crystal  symmetry  theory  distance to the next valence band [eV]
BaZn$_2$B$_2$O$_6$  P$\bar{1}$  r²SCAN  0.17
Al$_5$CuSe$_8$  C2  r²SCAN  0.01
In$_5$Br$_3$Cl$_2$  C2/m  r2SCAN+rVV10  0.48
RbLi6BiO6  R-3m  r²SCAN  0.08
Ta$_2$Mg$_2$O$_7$  P$\bar{1}$  r²SCAN  0.07
CaCd2Cl6  R3  r2SCAN+rVV10  0.00
Rb2ZrBr4Cl2  I4/mmm  r2SCAN+rVV10  0.21
RbH$_3$As$_4$O$_{12}$  P1  r²SCAN  0.03
Na4CdSi2Se6  C2  r²SCAN  0.06
PdAcKO$_3$  C2/m  r²SCAN  0.23
BeBiKF$_6$  P2$_1$/m  r²SCAN  0.09
CaTa2O6  C2/m  r²SCAN  0.10
Li3VO4·8H2O  Pc  r2SCAN+rVV10  0.00
C$_{12}$H$_{11}$ClN$_4$O$_4$  P$\bar{1}$  r2SCAN+rVV10  0.29
CH3O7PrS  P43  r2SCAN+rVV10  0.05
CaB$_2$S$_4$  Cc  r²SCAN  0.25